Computed values

When Sb substituting for Ru in Sr3Ru2O7 in Ccce (1 in 8) is calculated with HSE12s, the net spin moment of the cell is 13 μB and the largest spin moment on one atom is 1.328 μB.

When a neutral F vacancy in RbCl2F in P4/mmm (32-atom cell) is calculated with GGA-PBEsol, the net spin moment of the cell is 1 μB and the largest spin moment on one atom is 0.458 μB.

We ran GGA-PBEsol on Ge substituting for Al in CaAl2B2O7 in R32 (1 in 8) and found that its net spin moment of the cell is 1 μB and its largest spin moment on one atom is 0.165 μB.

We ran r²SCAN+rVV10 on the neutral Li interstitial (Li$_\text{i}$) in cubic perovskite thallium manganese trichloride in Pm-3m (supercell of 30 atoms) and found that its net spin moment of the cell is 1 μB and its largest spin moment on one atom is 4.464 μB.

When the neutral Co vacancy (V$_\text{Co}$) in AgAl$_4$CoNi$_2$ in P4/mmm (supercell of 32 atoms) is calculated with r²SCAN (remark: doubtful), the net spin moment of the cell is 3.579 μB.

We ran r²SCAN on the neutral Sn vacancy (V$_\text{Sn}$) in B$_2$O$_6$RaSn in R-3 (supercell of 40 atoms) and found that its net spin moment of the cell is 4 μB and its largest spin moment on one atom is 0.368 μB.

When substitutional Cl on the S site (Cl$_\text{S}$) in BeSTe$_2$Zn$_2$ in P6$_3$mc (site fraction 1/8) is calculated with r²SCAN (remark: doubtful: the moment doesn't fit the electron count, so bands are partly filled on this k-mesh), the net spin moment of the cell is 0.556 μB and the largest spin moment on one atom is 0.031 μB.

We ran WC on the neutral Zn vacancy (V$_\text{Zn}$) (site 3 of 3) in InO$_6$ScZn$_3$ in R3m (supercell of 33 atoms) and found that its net spin moment of the cell is 2 μB and its largest spin moment on one atom is 0.225 μB.

When Pb substituting for Ga (site 2 of 2) in monoclinic Ga2S3 in Cc (1 in 12) is calculated with r²SCAN, the net spin moment of the cell is 1 μB and the largest spin moment on one atom is 0.240 μB.

When substitutional Sn on the In site (Sn$_\text{In}$) in Ba$_3$ClInSe$_4$ in I4/mcm (site fraction 1/4) is calculated with GGA-PBEsol (remark: doubtful: it relaxed to a cell whose proportions differ from the given one's by over 8%), the net spin moment of the cell is 0.505 μB and the largest spin moment on one atom is 0.092 μB.

We ran HSE on substitutional Tl on the Hg site (Tl$_\text{Hg}$) in CdHgTe$_2$ in P3m1 (site fraction 1/9) (remark: doubtful) and found that its net spin moment of the cell is 1 μB.

When the neutral Li interstitial (Li$_\text{i}$) in BiMg$_2$Na$_3$O$_6$ in C2/m (supercell of 36 atoms) is calculated with GGA-PBEsol, the net spin moment of the cell is 0.926 μB and the largest spin moment on one atom is 0.131 μB.

When substitutional Al on the Pb site (Al$_\text{Pb}$) (site 3 of 3) in Hf$_3$O$_{12}$Pb$_4$Ti in Pm (site fraction 1/8) is calculated with r²SCAN+rVV10, the net spin moment of the cell is 1 μB and the largest spin moment on one atom is 0.132 μB.

We ran r²SCAN on a Ge_Bi center in AsBiCs2Sr2 in P4mm, no. 99 (1/4 substitution) and found that its net spin moment of the cell is 1 μB.

We ran GGA-PBEsol on the neutral Rb vacancy (V$_\text{Rb}$) (11-fold site) in CoI$_4$Rb$_2$ in P2$_1$/m (supercell of 28 atoms) and found that its net spin moment of the cell is 13 μB and its largest spin moment on one atom is 2.330 μB.

When substitutional Mo on the Ga site (Mo$_\text{Ga}$) in α-silver gallate in R-3m (site fraction 1/7) is calculated with GGA-PBEsol, the net spin moment of the cell is 2.926 μB.